Q: What does r2SCAN give for fcc Al with Pb in place of Al at its Σ7 (321)[-111] symmetric tilt grain boundary (one Pb atom per 0.30 nm² of boundary, pulled along its normal at 0 K with the lateral lattice held, 52-site bicrystal 4.9 Å across at its narrowest with boundaries 14 Å apart) (remark: not checked against measurements; the boundary with Pb gave way in part first, so it may depend much on the loading steps)?
A: The change in ideal tensile strength relative to the clean grain boundary is -32.8 %.